Calculations on a C atom (in C7H12HfN; bonded to 3 H and N; C-N 1.46 Å) of the adsorbed product of the step O-Hf(C5H5)(NMe2)2* + H2 → O-HfH(C5H5)(NMe2)* + HNMe2 (earlier: HfCp(NMe2)3 binds at O-H and loses NMe2 as HNMe2) on α-cristobalite SiO2(101) with 4.9 single silanols per nm² (coverage 0.61 per nm²) with HSE06 ΔSCF on r²SCAN+rVV10 geometries (remark: its lab check passed, but had no case like this; the product may have lower forms) yield a C 1s binding energy (referenced to the vacuum level of the adsorbate-free surface, calibrated to one measured line) of 291.43 eV.